[MACE-MPA-0 (machine-learned potential)] tetragonal V5Se2 [I4/mmm] (remark: doubtful: it includes the strain energy of another functional's geometry): formation energy = -0.36 eV per atom
[HSE06+D3(BJ)] triclinic C22H12Se4 [P-1] (remark: doubtful: it includes the strain energy of another functional's geometry): formation energy = 0.12 eV per atom
[rev-vdW-DF2] monoclinic PtMoSe4 [C2/m]: formation energy = -0.27 eV per atom
[LDA] monoclinic C5H4F2OS2 [C2/c] (remark: doubtful: it includes the strain energy of another functional's geometry): formation energy = -0.50 eV per atom
[r²SCAN] tetragonal VMnIr2 [P4/mmm] (remark: doubtful): formation energy = -0.51 eV per atom
[PET-OMat-S+D3(BJ) (machine-learned potential)] triclinic AgLiIn2Te4 [P1]: formation energy = -0.37 eV per atom
[GGA-PBEsol] tetragonal InGa2AlAs4 [I-4]: formation energy = -0.31 eV per atom
[r²SCAN] BAl2Sb2As [P3m1]: formation energy = 0.19 eV per atom
[PET-MAD-S 1.6 (machine-learned potential)] trigonal Al3B5N5As3 [P3m1] (remark: doubtful: it includes the strain energy of another functional's geometry): formation energy = -0.09 eV per atom
[optB88-vdW] monoclinic Zn5HgO6 [C2/m] (remark: doubtful: it includes the strain energy of another functional's geometry): formation energy = -1.39 eV per atom
[SevenNet-l3i5 (machine-learned potential)] orthorhombic AgInTe2 [Pca21]: formation energy = -0.25 eV per atom [measured: AgInTe2 (I-42d): formation enthalpy = -123 kJ/mol]
[PET-OMat-S (machine-learned potential)] CeFe2Al3 [P6/mmm]: formation energy = -0.31 eV per atom
[LDA] orthorhombic AuSi4 [Ccce]: formation energy = 0.18 eV per atom
[SevenNet-0 (machine-learned potential)] Sc3InO [Pm-3m]: formation energy = -1.59 eV per atom
[r²SCAN] Ge3Sn5 [Fmm2]: formation energy = 0.05 eV per atom
[r²SCAN] MgCdHg4Zn2Te8 [Cm]: formation energy = -0.41 eV per atom
[GAM] Nb3Hf3GeSi2 [P-62m]: formation energy = -0.62 eV per atom
[AM05] trigonal Co3CuInSn [P3m1]: formation energy = 0.07 eV per atom
[r²SCAN] hexagonal YbPd3B2 [P6/mmm] (remark: doubtful: two programs disagree under PBEsol): formation energy = -0.50 eV per atom
[r²SCAN] orthorhombic Nb2TiVO8 [Cmmm]: formation energy = -2.93 eV per atom
[vdW-DF-cx] trigonal Mo2CoNi2Si4 [P3m1]: formation energy = -0.11 eV per atom
[TM] monoclinic PbSn5Se6 [C2/m]: formation energy = -0.47 eV per atom
[GGA-PBEsol] orthorhombic ordered PbSe0.8Te0.2 [Immm]: formation energy = -0.50 eV per atom
[r²SCAN+rVV10] Cd2AlIn3O8 [R-3m]: formation energy = -1.97 eV per atom